Within rev-vdW-DF2, NbSeS [P3m1] is found to have an E$_f$ of -1.0 eV/atom.

Within PBEsol, rhombohedral CdInSbTe [R3m] is found to have an E$_f$ of -0.2 eV/atom.

Within PET-MAD-S 1.6 (machine-learned potential), orthorhombic LaRuIrAsP [C222] is found to have an E$_f$ of -1.0 eV/atom.

HfPt4Se7Te3 [P3m1] was studied in HSE06 (remark: doubtful: it includes the strain energy of another functional's geometry), where its E$_f$ equals -0.7 eV/atom.